DFT results

When a free-standing 1.2 nm diameter [100] nanowire of TaP (I41md) (24 atoms per repeat, as Ta12P12, in a competing spin state with moments of up to 0.16 μB that sum to 0.17 μB) is calculated with PBEsol on rescaled r2SCAN geometries (remark: functionals differ widely on its moments), the energy per 24-atom cell relative to the spin state with moments of up to 0.19 μB summing to 0.46 μB is 0.021 eV.